chalcopyrite magnesium silicon arsenide (space group I-42d) was studied in a photodiode's simulation (drift-diffusion, with HSE06's gap and carriers and r2SCAN's spectrum), where its bandwidth-efficiency product equals 0.00 GHz and its quantum efficiency at 850 nm equals 0.00 %.

tetragonal cadmium diphosphide was studied in a photodiode's simulation (drift-diffusion, with HSE06's gap and AMSET on r2SCAN's bands), where its bandwidth-efficiency product equals 0.00 GHz and its quantum efficiency at 670 nm equals 0.00 %.

beta-copper thiocyanate (space group P6₃mc) was studied in a photodiode's simulation (drift-diffusion, with HSE06's gap and AMSET on r2SCAN's bands), where its bandwidth-efficiency product equals 0.00 GHz and its quantum efficiency at 355 nm equals 0.00 %.